Simulation summary

With DFT-r2SCAN, we obtain for In2O3 (Ia-3) with Nb on 6.25% of the In sites (1.9×10²¹ cm⁻³) (periodic array of neutral dopants, site beside 6 O, at the undoped r2SCAN lattice, site symmetry 2, no spin-orbit coupling) (remark: the same calculation in HSE06 missed its lab check; another form is close in energy, and other methods may prefer it) a calculated change in the band gap (undoped host with as many electrons in jellium) of -0.041 eV, a rise of the absorption edge (undoped host with as many electrons in jellium) of 1.685 eV, an optical effective mass (undoped host with as many electrons in jellium) of 0.462 m_e and a unscreened plasma energy (undoped host with as many electrons in jellium) of 2.39 eV. With DFT-r2SCAN, we obtain for an In atom (bonded to 5 O; to 4 O without the defect; 3.94 Å from the defect) at an O vacancy holding one H (charge -1; as H on metal; the missing O was bonded to 1 In and 2 Zn; nearest metals In at 1.7 Å, Zn at 1.8 Å, Zn at 1.9 Å, Zn at 2.5 Å and Zn at 3.2 Å) in a-InGaZnO₄ (low density, 5.24 g/cc) (remark: such values missed their lab check, which had only other elements; a learned potential made the glass; metals trap two of the electrons, and in HSE06 such forms are almost never as stable as charge +1; the sign means little, as η is near 1) a quadrupole coupling C_Q of ¹¹⁵In of -191 MHz and a field-gradient asymmetry η of 0.91. With HSE06-D3(BJ)//r2SCAN+rVV10 with a CCSD(T) cluster correction, we obtain for the etch step (*O)SiF3 + ClF3(g) → *OClF2 + SiF4(g) (ClF3 breaking the last Si-O back bond; once the site has reacted with 1 HF) on amorphous SiO2 with 4.1 F per nm² (at the Si that starts bonded to F at 1.56, F at 1.57, F at 1.57 and O at 1.61 Å, whose 1.61 Å bond breaks, 1.45 nm² cell) (remark: r2SCAN+rVV10 missed its lab check on barriers; a lower path may exist; one patch of a glass that a learned potential made; one site of one small amorphous model; the surface is metastable, as it has a lower form) an activation barrier (from the adsorbed state) of 0.63 eV, a transition-state energy (relative to the separated reactants) of 0.45 eV and an overall barrier (largest rise from any state to a later one, desorption included) of 0.63 eV. Calculations on the (2 2 1̄)-oriented surface of NiAl (space group Pm3̄m) (unreconstructed vicinal with (110) terraces, minimum-energy edge termination in PBEsol with chemical potentials halfway between their limits, least coordinated site 7-coordinate Al, 0.5 extra Al per repeat compared with bulk and terraces) with DFT-PBEsol (remark: not checked against measurements) yield a surface energy (chemical potentials midway between the pure elements' limits) of 2.04 J/m². Calculations on NH2N adsorbed on Ru(10-11) with r2SCAN+rVV10//rev-vdW-DF2 (remark: the same calculation in rev-vdW-DF2 missed its lab check) yield a formation energy (against NH3(g) and H2(g)) of 0.52 eV. With vdW-DF2, we obtain for HfI4 adsorbed on bare RuO2(110) (coverage 0.85 per nm², intact) (remark: the same calculation in r2SCAN+rVV10 missed its lab check; at best metastable, as a reacted form is lower in r2SCAN+rVV10) an adsorption energy (negative if bound) of -3.20 eV. With r2SCAN+rVV10, we obtain for a free-standing Hf₀.₅Zr₀.₅O₂ slab (parent phase: polar orthorhombic Pca21, orientation: (001), cation layers: 6) (alternating hafnium and zirconium planes, polar direction c, 1 by 2 cell of area 53 Å² in which the positive face gains 2 OH⁻ and the negative face gains 2 H⁺) (remark: not checked against measurements) a surface energy (mean of both faces, relative to the crystal and free H2O at 0 K) of 1.39 J/m², an energy relative to the bulk monoclinic (P21/c) phase and free H2O at 0 K of 420.3 meV per cation and an energy of the crystal that it was cut from relative to the bulk monoclinic (P21/c) phase of 39.3 meV per cation. Calculations on [Co(H₂O)₆]²⁺ + CH₂N₅⁻ = [Co(CH₂N₅)(H₂O)₅]⁺ + H₂O (aqueous) (ligand, in any protonation state: 5-aminotetrazolate) with ωB97M-V/SMD//B3LYP-D4 with 12 explicit outer waters (remark: this method missed its lab check; the method's mean absolute error on like measurements is 1.8 log units) yield a log10 of the binding constant at 25 °C of 6.2 and a standard Gibbs energy of reaction at 25 °C of -35.5 kJ/mol. Calculations on wurtzite Al₀.₆₇Sc₀.₃₃N alloyed with Y at 16.7% of the cation sites ((0001) film, -1% biaxial strain, one Al₂₄Sc₁₆Y₈N₄₈ SQS) with DFT-PBEsol (remark: not checked against measurements) yield a lattice constant a of 3.379 Å and a lattice constant c of 5.039 Å. With CCSD(T)//ωB97X-D3(BJ), we obtain for the reaction CoI₃(g) + e⁻ → CoI₂⁺(g) + I⁻(g) + e⁻ (remark: not checked against measurements; some of this molecule's thresholds have a large triples correction; a ground state's spin is unsure) a thermochemical threshold energy at 0 K of 7.43 eV. Calculations on the gas-phase reaction Pt(CO)3(SMe2) → Pt(CO)2(SMe2) + CO with a collision-limit estimate on ωB97M(2)//PBE0-D3(BJ) (remark: not checked against measurements) yield a log10 of an upper bound on the high-pressure rate constant in s⁻¹ (200 °C) of 10.6, a log10 of an upper bound on the high-pressure rate constant in s⁻¹ (300 °C) of 11.8 and a log10 of an upper bound on the high-pressure rate constant in s⁻¹ (400 °C) of 12.6. Calculations on carbon-site indium in 4H-SiC (lattice site of multiplicity 2 and Wyckoff letter b, bonded to 4 Si, bond lengths averaging 1.88 Å) with DD-RSH-CAM (remark: this method missed its lab check on levels) yield a zero phonon line (hole capture at charge -1) of 2.22 eV, a relaxation energy (hole capture at charge -1) of 0.32 eV, a mean phonon energy (hole capture at charge -1) of 82 meV, a lower bound on the Huang Rhys factor (hole capture at charge -1) of 3.8, a classical barrier to nonradiative capture (hole capture at charge -1) of 2.87 eV and an emission peak if radiative (hole capture at charge -1) of 1.90 eV. With transition-state theory on r2SCAN+rVV10, we obtain for the reaction [C2H2N3]* + Mo(CO)6 → [C2H2N3]Mo(CO)5* + CO at a full inhibitor layer of 1,2,4-triazole (bound by triazole + OH* → C2H2N3* + H2O; 2.7 per nm²) on amorphous Al2O3 with 7.2 OH per nm² (1.11 nm² cell, gas at 10 Pa) (remark: not checked against measurements; an unconfirmed saddle; one patch of a glass that a learned potential made; the slab has a lower form; with estimated vibrations) a log10 of the prefactor of the reaction from the adsorbed state in s⁻¹ (250 °C) of 12.8 and a log10 of the rate constant of the reaction from the adsorbed state in s⁻¹ (250 °C) of -3.3. Calculations on the gas-phase dissociation PhNO2 → Ph + NO2 (parent molecule: nitrobenzene) with ωB97M-V//ωB97X-D3(BJ) (remark: not checked against measurements) yield a bond dissociation energy at 0 K of 3.17 eV. With r2SCAN+rVV10, we obtain for the etch step HF(g) → F (on 1 Si) + H (on 1 Si) (HF breaking its H-F bond) on bare NiSi(010), in the setting Pnma, whose b is the shortest axis (1.13 nm² cell) (remark: not checked against measurements; the surface is metastable, as it has a lower form) an adsorption energy before reaction (negative if bound) of -0.36 eV and a reaction energy (from the separated reactants to the product) of -2.55 eV. With DFT-PBEsol, we obtain for randomly distributed Ti vacancies in TiC (space group Fm3̄m) (Ti-site fraction 6%, overall site fraction 2.9/100) a root-mean-square displacement of the atoms from their lattice sites of 0.03 Å and a largest principal strain against the perfect crystal at equal volume (in any cell, uncertain by up to 2 points) of 0.1 %. With HSE06-D3(BJ)//r2SCAN+rVV10, we obtain for the etch step (*Ge)2(*SiF)GeF + HF(g) → (*Ge)2GeF2 + *SiHF (HF breaking the Ge-Si dimer bond) on Si₀.₅Ge₀.₅(100)-(2×1) slab with every dimer atom bonded to a single F (simulation cell with a 1.22 nm² cross-section parallel to the surface) (remark: not checked against measurements; one random arrangement of the alloy) an adsorption energy before reaction (negative if bound) of -0.33 eV and a reaction energy (from the separated reactants to the product) of -0.64 eV. With r2SCAN+rVV10, we obtain for the reaction [C4H9S]* + InMe3 → Me* + [C4H9S]InMe2* (InMe3 = trimethylindium) at a full inhibitor layer of butanethiol (bound by BuSH → C4H9S* + ½ H2; 5.9 per nm²), less one molecule per cell, on clean molybdenum (110) surface (cell footprint 1.54 nm²) (remark: not checked against measurements; other bonds change too) a reaction energy (from the separated reactants to the adsorbed products) of -0.73 eV. Calculations on MoCl5 adsorbed on a full inhibitor layer of (dimethylamino)trimethylsilane (bound by SiMe3(NMe2) + H* → SiC3H9* + C2H7N; 3.0 per nm²), less one molecule per cell, on hydroxylated m-ZrO₂(1̄11) with 4.5 × 10¹⁴ bridging OH/cm² (at a gas pressure of 10 Pa, in a 1.33 nm² simulation cell) with transition-state theory on rev-vdW-DF2//r2SCAN+rVV10 (remark: not checked against measurements; with estimated vibrations) yield a log10 of the equilibrium fractional coverage by the intact molecule, ignoring reactions (400 °C) of -2.1. With DFT-r2SCAN, we obtain for a free-standing 0.44 nm diameter [111] nanowire of IrAl (space group Pm-3m) (6 atoms per repeat, as Al3Ir3) (remark: magnetic here, unlike the bulk, perhaps spuriously) a density of states at the Fermi level of 0.537 states/(eV atom). Calculations on the elementary step Ni(CH₃CH(CH₃)NC(CH₂)NCH(CH₃)CH₃)_ad → Ni_ad + CH₃CH(CH₃)NC(CH₂)NCH(CH₃)CH₃_ad on silicon-terminated NiSi₂(111) with harmonic transition-state theory on r2SCAN+rVV10//rev-vdW-DF2 (remark: the same calculation in rev-vdW-DF2 missed its lab check on barriers; no saddle was found on the path) yield a log10 of the forward rate constant in s⁻¹ (200 °C) of 11.0, a log10 of the forward rate constant in s⁻¹ (300 °C) of 11.6, a log10 of the forward rate constant in s⁻¹ (400 °C) of 12.0 and a log10 of the backward rate constant in s⁻¹ (300 °C, per site at unit coverages) of 8.3. Calculations on the gas-phase dissociative ionization e⁻ + PH2(NHMe) → PH(NHMe) + H⁺ + 2 e⁻ with ωB97M-V//ωB97X-D3(BJ) (remark: not checked against measurements) yield a thermochemical threshold energy at 0 K of 16.65 eV. Calculations on the band of the antisymmetric N-H stretch of NH2 bonded to Si (4 modes per cell) on Si(100)-(2×1):H,NH₂ (one of each per dimer, NH₂ at the same end of every dimer in a row) (cell covering 1.2 square nanometres) with DFT-PBEsol yield a mean length of the stretching bonds of 1.024 Å. Calculations on fluorine in an interstitial position in wurtzite GaN (charge 0, spin 1/2, about Cs symmetry, nucleus: N with 4 Ga at 1.93 to 1.97 Å, 2.72 Å from the atom with the most spin) with PBEsol on HSE06 geometries (remark: this charge is never the stable one) yield an isotropic ¹⁴N hyperfine coupling a of 13.5 MHz, an axial ¹⁴N hyperfine coupling b (A∥ = a + 2b) of 5.18 MHz, a quadrupole coupling eQVzz/h of ¹⁴N of 0.14 MHz and a net spin on the atom (in its Voronoi cell) of 0.100 electrons. With r2SCAN+rVV10, we obtain for a slab model of the monoclinic HfO₂ (1̄11) surface (P21/c, free-standing, 5 cation layers) (44 Å² surface cell, 2 H₂O added to each of the top and bottom faces) (remark: this method missed its lab check) a surface energy (mean of both faces, relative to the crystal and free H2O at 0 K) of 0.35 J/m² and an energy change from the bare film (per H2O taken up, negative if favorable) of -1.567 eV. With r2SCAN+rVV10, we obtain for (tert-butylimido)tris(dimethylamido)tantalum adsorbed on a full inhibitor layer of aniline (bound by aniline → C6H6N* + ½ H2; 2.0 per nm²) on clean tungsten (110) surface (cell footprint 1.48 nm²) (remark: not checked against measurements) a molecular adsorption energy (negative if bound) of -1.15 eV. Calculations on gaseous Cu(NH2)(acac) (name: (acetylacetonato)(amido)copper) with r2SCAN-D4//ωB97X-D3(BJ) (remark: not checked against measurements; the double hybrid and the other functionals disagree) yield a vertical electron affinity of 0.66 eV, an adiabatic electron affinity of 1.23 eV and an anion vertical detachment energy of 2.19 eV. With transition-state theory on r2SCAN+rVV10, we obtain for the reaction B2H6 → H* + B2H5* (dissociative adsorption) on adsorbate-free Cu(111) (cell cross-section 0.88 nm² parallel to the surface) (remark: this method missed its lab check on barriers) a log10 of the rate constant of crossing the barrier in s⁻¹ (from the adsorbed state, 300 °C) of 10.1 and a log10 of the rate constant of crossing the barrier in s⁻¹ (from the adsorbed state, 400 °C) of 10.5. Calculations on the cleavage of the Si–Si bond in the Si cluster model Si(SiH₃)₂F-SiH₃ by HF in water (with 3 extra explicit water molecules and 1 M etchant, via an associative route) with ωB97M-V/SMD//B3LYP-D4 (remark: this method missed its lab check; the vibrations don't confirm a saddle) yield a Gibbs energy of the second transition state relative to the separated reactants (Si-Si breaks and H transfer, 25 °C) of 89.9 kJ/mol. Calculations on the aqueous cleavage of the Si-Si bond of SiH3-SiH3 (a cluster model of silicon) by F⁻ with NH4⁺ (1 M pre-complexed etchant, +3 explicit H2O, associative route) with PBE0-D3(BJ)/SMD//B3LYP-D4 (remark: this method missed its lab check) yield a Gibbs energy of the reactant complex relative to the separated reactants (25 °C) of 27.9 kJ/mol, a Gibbs energy of the first transition state relative to the separated reactants (Si-F forms, 25 °C) of 66.4 kJ/mol, a Gibbs energy of the first intermediate relative to the separated reactants (adduct, 25 °C) of 59.0 kJ/mol, a Gibbs energy of the second intermediate relative to the separated reactants (with the bond broken and a new group on the center, 25 °C) of 97.2 kJ/mol, a Gibbs energy of the third intermediate relative to the separated reactants (with the bond broken and a new group on the center, 25 °C) of 97.6 kJ/mol and a Gibbs energy of the fourth transition state relative to the separated reactants (H transfer, 25 °C) of 94.8 kJ/mol. With DFT-HSE06, we obtain for wurtzite AlN with Y on 8.33% of the cation sites (stress-free, one quasi-random Al44Y4N48 cell) (remark: not checked against measurements) a lattice constant a of 3.168 Å and a lattice constant c of 5.014 Å. Calculations on polar orthorhombic (Pca21) ZrO₂ with Ti on 6.25% of the cation sites ((001) film, +1% biaxial strain, one Zr₃₀Ti₂O₆₄ SQS) with r2SCAN+rVV10 yield a volume per cation site of 34.13 Å³, a mean polar displacement of the anions from their fluorite sites of 0.258 Å and a mean in-plane stress (positive if tensile) of 3.6 GPa.